Simulation summary

r2SCAN-D4//ωB97X-D3(BJ) gives the SH⁻ + SiCl fragmentation channel in DEA to gaseous SiCl(SH) (remark: not checked against measurements) a 0 K thermochemical threshold energy of 1.40 eV.
r2SCAN+rVV10 gives HfO2:(Ta,N) in the polar Pca2₁ phase, 6.25% cation-site Ta and 3.12% anion-site N (zero stress, one Hf30Ta2O62N2 SQS supercell, coherent switching, oxygen moving across the cation planes, Pbcm pathway) (remark: not checked against measurements) a barrier height for polarization switching of 165.1 meV per formula unit, an energy offset of the reversed-polarization state from the starting state, without dopant migration of 5.3 meV per formula unit and a spontaneous polarisation along c, taken as half the switched charge of 67.9 μC/cm2.
ωB97X-D3(BJ) predicts that gaseous ZrF4(OH2) (name: aquatetrafluorozirconium) has a q_Hirshfeld(Zr) of 0.91 e, a minimum Hirshfeld charge on a single F atom of -0.29 e, a maximum Hirshfeld partial charge among the F atoms of -0.28 e and a Hirshfeld charge on the aqua ligand of 0.23 e.
r2SCAN predicts that interstitial O at the coincidence interface of Si-terminated CoSi2(111) with bcc Ta(110) (one solute atom per 1.22 nm², matched at 5:8 surface cells, rotated by 24.7°, Ta strained by 0.5% and -1.5%) (remark: this method missed its lab check; an idealized interface, with no sites tried inside the Ta; the conductor would break within itself first) has a Rice-Wang change in work of separation per solute atom, solute on the CoSi2 fracture surface (negative if embrittling) of 1.29 eV and a change in Griffith work of interfacial separation due to the solute, per unit area, solute on the CoSi2 free surface after cleavage of 0.17 J/m².
B2GP-PLYP-D3(BJ)//ωB97X-D3(BJ) gives the gas-phase dissociative electron attachment e⁻ + GaMe2(OH2) → GaMe2⁻ + H2O (remark: not checked against measurements) a 0 K thermochemical threshold energy of -0.65 eV.
r2SCAN gives an O atom (bonded to 2 Ga and 2 Zn; 2.80 Å from the defect) at an O vacancy (charge +2; the missing O was bonded to 2 Ga and 1 Zn; nearest metals Ga at 2.3 Å, Zn at 2.4 Å, Ga at 2.4 Å, Ga at 3.1 Å and In at 3.5 Å) in am-InGaZnO4 (remark: not checked against measurements; a learned potential made the glass; without the cell's charged background, about 0.2 eV higher per unit of positive charge; with the core hole its sign may differ) an O 1s BE shift (initial state only) vs. mean O BE of the defect-free film of 1.06 eV and an initial-state O 1s core-level binding energy shift relative to the same atom in the defect-free structure of 0.46 eV.
r2SCAN gives Al-substituting Mg at the [001] symmetric tilt Σ5 (310) grain boundary in CsCl-type NiAl (solute concentration at the boundary of 1 atom/0.78 nm²) (remark: not checked against measurements; the host has moments that may be an artifact) a ΔW_sep per solute atom (Rice-Wang), solute at the most stable site of either fracture surface, negative for embrittlement of -0.64 eV, a work of separation with solute minus that without, per area (solute at the most stable site of either fracture surface) of -0.13 J/m² and a surface segregation energy from a substitutional site in bulk NiAl, solute at its most stable site on either fracture surface (negative if bound) of -1.02 eV.
r2SCAN on HSE06 geometries gives substitutional Mg on the Si site in low quartz (SiO2) (charge -1, spin 1/2, about C1 symmetry, nucleus: Si with 4 O at 1.60 to 1.62 Å, 3.5 Å from the atom with the most spin) (remark: HSE06, which gave the structure, may spread the hole too far) a spin density integrated over the atom's Voronoi cell of 0.000 electrons.
scalar-relativistic Hartree-Fock predicts that a single gas-phase pair of neutral Zr and Au atoms (classical trajectories on the repulsive branch of the lowest potential curve found, at the stated c.m. energy) (remark: not checked against measurements) has a diffusion cross-section Q⁽¹⁾ at E = 100 eV of 5.20 Å², a diffusion cross-section Q⁽¹⁾ at E = 300 eV of 3.41 Å², a diffusion cross-section Q⁽¹⁾ at E = 1000 eV of 2.00 Å² and a diffusion cross-section Q⁽¹⁾ at E = 3000 eV of 1.11 Å².
PBE0-D3(BJ) gives the gas-phase reaction BMe2(NEtMe) → BHMe2 + MeN=CHMe a transition-state imaginary wavenumber (magnitude) of 264 cm⁻¹, an internuclear distance of the partially broken C-H bond in the activated complex of 1.914 angstrom, an internuclear distance of the partially broken B-N bond in the activated complex of 1.712 angstrom and a forming B-H bond length in the transition state of 1.265 angstrom.
PBEsol predicts that the (111)-oriented Al3Sc–O–Al3Sc sandwich with AuCu3-type leads and 27.7 interlayer atoms per nm² (sequence from the lowest layer up, close-packed rows parallel, top and bottom leads aligned) (remark: the same calculation in r2SCAN missed its lab check; an idealized interface; the parted faces rebuild; a lower structure may exist) has a smallest work of separation among the possible fracture planes of 2.46 J/m².
harmonic transition-state theory on optB88-vdW//rev-vdW-DF2 predicts that dissociation of adsorbed cyclo[C(CH2CH3)(O)CHCHCHCHCH] into cyclo[C(CH2CH3)(O)CHCCHCHCH]* and H* on Ru(0001) (remark: the same calculation in rev-vdW-DF2 missed its lab check on barriers) has a log10 of the rate constant of the forward reaction in s⁻¹ at 200 °C of 5.2, a log10 of the rate constant of the forward reaction in s⁻¹ at 300 °C of 6.6, a log10 of the rate constant of the forward reaction in s⁻¹ at 400 °C of 7.6 and a log10 of the backward rate constant in site⁻¹ s⁻¹ at 300 °C and unit coverages of 8.6.
B3LYP-D4/C-PCM with no outer waters predicts that [Pb(C3H4N2)(H2O)3]²⁺(aq) (distorted seesaw, singlet, ligand bound by 1 ring N, protonated at ring N; ligand, in any protonation state: imidazole) has a bond distance between the lead centre and the N donor in the ligand ring of 2.414 angstrom, a shortest Pb–O(aqua) bond length of 2.485 angstrom and a Pb–H2O bond length (max) of 2.589 angstrom.
optB88-vdW//rev-vdW-DF2 predicts that the reaction CH3CHC* → CH2CHC* + H* on Mo(110) (remark: the same calculation in rev-vdW-DF2 missed its lab check) has an activation barrier relative to the adsorbed reactant of 0.42 eV.
r2SCAN+rVV10//rev-vdW-DF2 gives CH3C(O)CHC(CH2)O adsorbed on the Co/Si-terminated CoSi(100) surface (remark: the same calculation in rev-vdW-DF2 missed its lab check; the slab's lower magnetic state isn't used) a formation energy referenced to gas-phase CH4, H2O and H2 of 4.46 eV.
B2GP-PLYP-D3(BJ)//ωB97X-D3(BJ) gives electron-impact ion-pair formation from gas-phase W(NH2)2 yielding W(NH2)⁺ and NH2⁻ (remark: not checked against measurements; a ground state's spin is unsure) a 0 K thermochemical threshold energy of 10.15 eV.